Computed values

rhombohedral CaIn2PbBr6 (R3), uniaxial [0001] strain of -3% by DFT (PBEsol) → average volume per atom 35.1 Å³ per atom
θ-MnN (I4/mmm), +1.6% biaxial strain in the (001) plane by MACE-MPA-0 (machine-learned potential) → Γ-point frequency of the computational cell's topmost phonon branch 349.4 cm^-1, E_strained − E_unstrained 2.871 meV atom⁻¹, average in-plane stress (σ_xx + σ_yy)/2 (tensile > 0) 3.224 GPa
half-Heusler TiPtGe, uniaxial [110] strain of -0.75% by WC → average volume per atom 17.3 Å³ per atom
SrGa2Se2Te2 (Cccm), on the lattice of BaGa2Se2Te2 by HSE06 hybrid DFT → computed band gap 1.96 eV
monoclinic Ta6C5 (C2/m) by DFT (PBEsol) → average volume per atom 11.8 Å³ per atom
tetragonal BeCd3S4 (I-42m) by PET-OMat-S (machine-learned potential) → average volume per atom 22.6 Å³ per atom
MgYCuGa (F-43m) by DFT (PBEsol) → electrical resistivity at 300 K 15.7 μΩ-cm
orthorhombic MgSn3Se4 (Cmmm) by r2SCAN meta-GGA → wavenumber of the lowest-lying optical phonon at the Brillouin zone centre (negative if imaginary) 15.06 cm^-1
orthorhombic LaLuO3, under biaxial strain of +1% in the (001) plane by DFT (PBEsol) → wavenumber of the lowest-lying optical phonon at the Brillouin zone centre (negative if imaginary) 72.88 cm^-1, average electronic part of the relative permittivity 4.764, zero-frequency electronic refractive index (directional average) 2.183
tetragonal GdOH (P4/nmm) by DFT (PBEsol) → effective mass of electrons 0.37 m_e
triclinic Sr4SnSi2GeO12 (P1) by DFT (PBEsol) → average volume per atom 14.8 Å³ per atom
TiWCu (I4mm) by DFT (PBEsol) → density ρ 11.39 g/cc, average nearest-neighbor distance 2.630 Å, cell length a 3.185 Å, c lattice constant 8.487 Å, avg. NN distance at the Cu site (10 neighbors) 2.683 Å